Simulation summary

Q: What does r²SCAN give for hexagonal Cd2HgMg6 [P-62m]?
A: The CIE 1976 lightness is 94, the CIE 1976 a* coordinate is 0.00, the b* is 0.00 and the CIELAB chroma C* is 0.00.

Q: What does r²SCAN+U give for monoclinic Na4Ni7P6O24 [Cm]?
A: The K_0 is 88 GPa.

Task: estimate the r²SCAN result for Y2CuGe4 [Amm2].
Answer: ħω_p 4.01 eV, root mean square (RMS) electron velocity on the Fermi surface 6.69 ×10⁵ m/s, interconnect figure of merit ρλ 22.7 ×10⁻¹⁶ Ω m², minimum plasma frequency 2.33 eV, largest principal value of ω_p 4.82 eV and resistivity–mean free path product along the best axis 16.6 ×10⁻¹⁶ Ω m²

Task: estimate the r²SCAN result for monoclinic CoCe2Ge [P21/m].
Answer: magnetic moment per atom 0.28 Bohr magnetons per atom